Calculated properties

Task: estimate the scalar-relativistic Hartree-Fock result for an isolated pair of neutral W and Ir atoms (lowest electronic state found, relative to the separate atoms) (remark: not checked against measurements).
Answer: E_int at R = 1 Å 289.2 eV

Q: What does scalar-relativistic MP2 give for the hydrogen–scandium neutral-atom pair in isolation (lowest electronic state found, relative to the separate atoms) (remark: not checked against measurements)?
A: The E_int at R = 0.05 Å is 4310.3 eV, the E_int at R = 0.07 Å is 2755.4 eV, the E_int at R = 0.1 Å is 1647.3 eV, the E_int at R = 0.125 Å is 1168.2 eV, the E_int at R = 0.15 Å is 873.0 eV and the E_int at R = 0.2 Å is 540.9 eV.

Task: estimate the scalar-relativistic r2SCAN result for the beryllium–chlorine neutral-atom pair in isolation (lowest electronic state found, relative to the separate atoms) (remark: not checked against measurements).
Answer: E_int at R = 0.07 Å 8842.0 eV, E_int at R = 0.1 Å 5259.9 eV, E_int at R = 0.125 Å 3707.7 eV, E_int at R = 0.15 Å 2751.6 eV, E_int at R = 0.2 Å 1684.4 eV and E_int at R = 0.25 Å 1118.0 eV

Task: estimate the scalar-relativistic LDA result for an isolated pair of neutral Ca and Kr atoms (lowest electronic state found, relative to the separate atoms) (remark: not checked against measurements).
Answer: E_int at R = 2 Å 3.809 eV, E_int at R = 2.2 Å 1.812 eV, E_int at R = 2.4 Å 0.878 eV, E_int at R = 2.6 Å 0.445 eV, E_int at R = 2.8 Å 0.234 eV and E_int at R = 3 Å 0.119 eV

Q: What does scalar-relativistic PBE0 give for the arsenic–osmium neutral-atom pair in isolation (lowest electronic state found, relative to the separate atoms) (remark: not checked against measurements; lacks spin-orbit coupling, which matters here)?
A: The E_int at R = 1.6 Å is 7.522 eV, the E_int at R = 1.8 Å is -0.413 eV and the E_int at R = 2 Å is -2.880 eV.

Q: What does scalar-relativistic ωB97M-V give for an isolated pair of neutral He and Ar atoms (lowest electronic state found, relative to the separate atoms) (remark: the same calculation in r2SCAN missed its lab check on noble gases' repulsion below 80 eV)?
A: The E_int at R = 0.6 Å is 77.00 eV, the E_int at R = 0.7 Å is 50.03 eV, the E_int at R = 0.8 Å is 35.63 eV, the E_int at R = 0.9 Å is 26.71 eV, the E_int at R = 1 Å is 19.86 eV and the E_int at R = 1.1 Å is 14.70 eV.

Task: estimate the scalar-relativistic PBE0 result for the strontium–yttrium neutral-atom pair in isolation (lowest electronic state found, relative to the separate atoms) (remark: not checked against measurements).
Answer: E_int at R = 0.7 Å 738.8 eV, E_int at R = 0.8 Å 469.8 eV, E_int at R = 0.9 Å 308.8 eV, E_int at R = 1 Å 206.4 eV, E_int at R = 1.1 Å 140.1 eV and E_int at R = 1.2 Å 95.66 eV

Q: What does scalar-relativistic MP2 give for the technetium–lanthanum neutral-atom pair in isolation (lowest electronic state found, relative to the separate atoms) (remark: not checked against measurements)?
A: The E_int at R = 0.9 Å is 409.5 eV, the E_int at R = 1 Å is 254.5 eV, the E_int at R = 1.1 Å is 156.6 eV, the E_int at R = 1.2 Å is 95.08 eV, the E_int at R = 1.3 Å is 56.36 eV and the E_int at R = 1.4 Å is 31.89 eV.

Q: What does scalar-relativistic ωB97M-V give for the vanadium–lanthanum neutral-atom pair in isolation (lowest electronic state found, relative to the separate atoms) (remark: not checked against measurements)?
A: The E_int at R = 1.3 Å is 38.52 eV, the E_int at R = 1.4 Å is 23.58 eV, the E_int at R = 1.5 Å is 13.89 eV, the E_int at R = 1.6 Å is 7.625 eV, the E_int at R = 1.8 Å is 1.330 eV and the E_int at R = 2 Å is -0.849 eV.

Q: What does scalar-relativistic LDA give for an isolated pair of neutral O and Se atoms (lowest electronic state found, relative to the separate atoms) (remark: not checked against measurements)?
A: The E_int at R = 0.15 Å is 9121.5 eV, the E_int at R = 0.2 Å is 5231.4 eV, the E_int at R = 0.25 Å is 3348.9 eV, the E_int at R = 0.3 Å is 2238.9 eV, the E_int at R = 0.35 Å is 1519.0 eV and the E_int at R = 0.4 Å is 1058.8 eV.

Task: estimate the scalar-relativistic Hartree-Fock result for the technetium–palladium neutral-atom pair in isolation (lowest electronic state found, relative to the separate atoms) (remark: not checked against measurements).
Answer: E_int at R = 2.2 Å 0.367 eV

Q: What does scalar-relativistic r2SCAN give for an isolated pair of neutral Ta and Os atoms (lowest electronic state found, relative to the separate atoms) (remark: not checked against measurements)?
A: The E_int at R = 1 Å is 268.2 eV.

Q: What does scalar-relativistic CCSD(T) give for the helium–indium neutral-atom pair in isolation (lowest electronic state found, relative to the separate atoms) (remark: not checked against measurements)?
A: The E_int at R = 0.3 Å is 863.3 eV, the E_int at R = 0.35 Å is 595.0 eV, the E_int at R = 0.4 Å is 419.8 eV, the E_int at R = 0.45 Å is 303.8 eV, the E_int at R = 0.5 Å is 225.6 eV and the E_int at R = 0.6 Å is 133.0 eV.

Q: What does scalar-relativistic PBE0 give for the hafnium–bismuth neutral-atom pair in isolation (lowest electronic state found, relative to the separate atoms) (remark: not checked against measurements; lacks spin-orbit coupling, which matters here)?
A: The E_int at R = 2 Å is 3.486 eV, the E_int at R = 2.2 Å is -0.489 eV and the E_int at R = 2.4 Å is -2.017 eV.

Task: estimate the scalar-relativistic Hartree-Fock result for the beryllium–barium neutral-atom pair in isolation (lowest electronic state found, relative to the separate atoms) (remark: not checked against measurements).
Answer: E_int at R = 0.9 Å 89.12 eV, E_int at R = 1 Å 62.44 eV, E_int at R = 1.1 Å 43.82 eV, E_int at R = 1.2 Å 30.65 eV, E_int at R = 1.3 Å 21.48 eV and E_int at R = 1.4 Å 15.18 eV

Q: What does scalar-relativistic r2SCAN give for the oxygen–indium neutral-atom pair in isolation (lowest electronic state found, relative to the separate atoms) (remark: not checked against measurements)?
A: The E_int at R = 0.2 Å is 7380.1 eV, the E_int at R = 0.25 Å is 4562.6 eV, the E_int at R = 0.3 Å is 2983.9 eV, the E_int at R = 0.35 Å is 2058.9 eV, the E_int at R = 0.4 Å is 1481.4 eV and the E_int at R = 0.45 Å is 1086.6 eV.

Task: estimate the scalar-relativistic PBE0 result for the cesium–hafnium neutral-atom pair in isolation (lowest electronic state found, relative to the separate atoms) (remark: not checked against measurements).
Answer: E_int at R = 0.9 Å 480.7 eV, E_int at R = 1 Å 311.0 eV and E_int at R = 1.1 Å 205.4 eV

Task: estimate the scalar-relativistic LDA result for an isolated pair of neutral C and K atoms (lowest electronic state found, relative to the separate atoms) (remark: not checked against measurements).
Answer: E_int at R = 1.4 Å 3.527 eV, E_int at R = 1.5 Å 2.094 eV, E_int at R = 1.6 Å 1.090 eV, E_int at R = 1.8 Å -0.515 eV, E_int at R = 2 Å -1.843 eV and E_int at R = 2.2 Å -2.472 eV

Task: estimate the scalar-relativistic MP2 result for the calcium–rhodium neutral-atom pair in isolation (lowest electronic state found, relative to the separate atoms) (remark: not checked against measurements; far from CCSD(T), as second order isn't enough).
Answer: E_int at R = 1.4 Å 11.83 eV, E_int at R = 1.5 Å 5.197 eV and E_int at R = 1.6 Å 1.331 eV

Task: estimate the scalar-relativistic r2SCAN result for the magnesium–sulfur neutral-atom pair in isolation (lowest electronic state found, relative to the separate atoms) (remark: not checked against measurements).
Answer: E_int at R = 1.5 Å 5.513 eV, E_int at R = 1.6 Å 2.445 eV, E_int at R = 1.8 Å -0.984 eV and E_int at R = 2 Å -2.215 eV

Task: estimate the scalar-relativistic LDA result for an isolated pair of neutral Be and F atoms (lowest electronic state found, relative to the separate atoms) (remark: not checked against measurements).
Answer: E_int at R = 0.6 Å 66.96 eV, E_int at R = 0.7 Å 33.94 eV, E_int at R = 0.8 Å 14.73 eV, E_int at R = 0.9 Å 3.933 eV, E_int at R = 1 Å -1.967 eV and E_int at R = 1.1 Å -5.049 eV

Task: estimate the scalar-relativistic CCSD(T) result for the technetium–silver neutral-atom pair in isolation (lowest electronic state found, relative to the separate atoms) (remark: not checked against measurements; less sure, as one determinant describes the pair poorly).
Answer: E_int at R = 0.45 Å 3954.3 eV, E_int at R = 1.4 Å 36.16 eV, E_int at R = 1.6 Å 15.79 eV and E_int at R = 2.4 Å -0.834 eV

Q: What does scalar-relativistic ωB97M-V give for the selenium–bismuth neutral-atom pair in isolation (lowest electronic state found, relative to the separate atoms) (remark: not checked against measurements)?
A: The E_int at R = 0.8 Å is 645.9 eV, the E_int at R = 0.9 Å is 398.3 eV and the E_int at R = 1 Å is 249.8 eV.

Task: estimate the scalar-relativistic r2SCAN result for the indium–xenon neutral-atom pair in isolation (lowest electronic state found, relative to the separate atoms) (remark: not checked against measurements).
Answer: E_int at R = 0.35 Å 9599.5 eV, E_int at R = 0.4 Å 6714.8 eV, E_int at R = 0.45 Å 4865.7 eV, E_int at R = 0.5 Å 3602.8 eV, E_int at R = 0.6 Å 2034.8 eV and E_int at R = 0.7 Å 1198.0 eV

Task: estimate the scalar-relativistic LDA result for the selenium–cesium neutral-atom pair in isolation (lowest electronic state found, relative to the separate atoms) (remark: not checked against measurements).
Answer: E_int at R = 2.2 Å -0.513 eV, E_int at R = 2.4 Å -2.034 eV and E_int at R = 2.6 Å -2.711 eV

Task: estimate the scalar-relativistic r2SCAN result for the helium–gold neutral-atom pair in isolation (lowest electronic state found, relative to the separate atoms) (remark: not checked against measurements).
Answer: E_int at R = 0.35 Å 717.5 eV, E_int at R = 0.4 Å 505.9 eV, E_int at R = 0.45 Å 363.2 eV, E_int at R = 0.5 Å 265.0 eV, E_int at R = 0.6 Å 147.5 eV and E_int at R = 0.7 Å 86.13 eV

Task: estimate the scalar-relativistic Hartree-Fock result for an isolated pair of neutral Y and I atoms (lowest electronic state found, relative to the separate atoms) (remark: not checked against measurements).
Answer: E_int at R = 0.35 Å 8179.1 eV, E_int at R = 0.4 Å 5613.9 eV, E_int at R = 0.45 Å 4015.0 eV, E_int at R = 0.5 Å 2982.1 eV, E_int at R = 0.6 Å 1740.0 eV and E_int at R = 0.7 Å 1033.9 eV

Task: estimate the scalar-relativistic CCSD(T) result for the krypton–thallium neutral-atom pair in isolation (lowest electronic state found, relative to the separate atoms) (remark: not checked against measurements; lacks spin-orbit coupling, which matters here).
Answer: E_int at R = 1.1 Å 170.5 eV, E_int at R = 1.2 Å 113.5 eV, E_int at R = 1.3 Å 77.06 eV, E_int at R = 1.4 Å 53.15 eV, E_int at R = 1.5 Å 37.07 eV and E_int at R = 1.6 Å 26.08 eV

Q: What does scalar-relativistic ωB97M-V give for an isolated pair of neutral B and Sb atoms (lowest electronic state found, relative to the separate atoms) (remark: not checked against measurements)?
A: The E_int at R = 1.5 Å is 3.119 eV, the E_int at R = 1.6 Å is 0.864 eV, the E_int at R = 1.8 Å is -1.417 eV and the E_int at R = 2 Å is -2.189 eV.

Q: What does scalar-relativistic LDA give for the krypton–platinum neutral-atom pair in isolation (lowest electronic state found, relative to the separate atoms) (remark: not checked against measurements)?
A: The E_int at R = 0.35 Å is 9545.8 eV, the E_int at R = 0.4 Å is 6572.7 eV, the E_int at R = 0.45 Å is 4630.4 eV, the E_int at R = 0.5 Å is 3289.2 eV, the E_int at R = 0.6 Å is 1740.6 eV and the E_int at R = 0.7 Å is 998.3 eV.

Q: What does scalar-relativistic LDA give for the boron–copper neutral-atom pair in isolation (lowest electronic state found, relative to the separate atoms) (remark: not checked against measurements)?
A: The E_int at R = 0.1 Å is 10236.1 eV, the E_int at R = 0.125 Å is 7119.2 eV, the E_int at R = 0.15 Å is 5169.6 eV, the E_int at R = 0.2 Å is 2940.7 eV, the E_int at R = 0.25 Å is 1803.1 eV and the E_int at R = 0.3 Å is 1179.0 eV.

Q: What does scalar-relativistic PBE0 give for an isolated pair of neutral Na and Sb atoms (lowest electronic state found, relative to the separate atoms) (remark: not checked against measurements)?
A: The E_int at R = 0.2 Å is 10066.5 eV, the E_int at R = 0.25 Å is 6197.6 eV, the E_int at R = 0.3 Å is 4104.6 eV, the E_int at R = 0.35 Å is 2863.1 eV, the E_int at R = 0.4 Å is 2040.3 eV and the E_int at R = 0.45 Å is 1470.7 eV.